## hexagonal Sb2Te (space group P-3m1), Br substituting for Te (3-fold site), 1 in 12
r²SCAN+D3(BJ) results
density of states N(E) averaged over approximately E_F ± 0.4 eV: 0.288 states/eV per atom

## In3AlN2P2 (space group No. 8)
TM results
density of states N(E) averaged over approximately E_F ± 0.4 eV: 0.076 states/eV per atom